Calculated properties

| Formula | Space group | System | Method | Result |
|---|---|---|---|---|
| Bi2OSe2 | P4/nmm | (001) surface plane, outermost layer Se, subsurface Bi, from the bulk band edges | r2SCAN+rVV10 | ionization energy 5.5 eV |
| YOBr | P4/nmm | - | r2SCAN+rVV10 | layer strain when freed -0.4 %; layer spacing in the crystal 8.22 Å; shortest contact between layers 3.83 Å |
| Hf0.1Zr0.9O2 | Pbca | random alloy | r2SCAN | mixing energy 0.2 meV/atom; interaction parameter 0.005 eV per shared site; density 6.48 g/cm³; volume above Vegard's law 0.0 % |
| HfMnSi | Pnma | (101) surface plane, outermost layer HfSi, subsurface Hf | r2SCAN | outer atoms move out from slab middle (Si) 0.03 Å; outer atoms move out from slab middle (Hf) -0.14 Å |